First-principles data

r²SCAN on HSE06 geometries run on wurtzite aluminum nitride, P_N center, charge +3, spin 1/2, about C1 symmetry, nucleus: Al with 3 N at 1.83 to 1.86 Å and 1 P at 2.49 Å, 2.49 Å from the atom with the most spin (remark: a lower, rearranged state exists) finished: ²⁷Al C_Q = 19.4 MHz, integrated spin magnetization in the atom's Voronoi volume = 0.050 electrons
PBEsol on HSE06 geometries run on corundum (aluminium oxide), V_Al-C_Al associate, charge +2, spin 2, about C1 symmetry, nucleus: Al with 6 O at 1.89 to 1.94 Å, part of the defect, 3.69 Å from the atom with the most spin (remark: the ground state is unsure) finished: ²⁷Al C_Q = 3.40 MHz, integrated spin magnetization in the atom's Voronoi volume = 0.000 electrons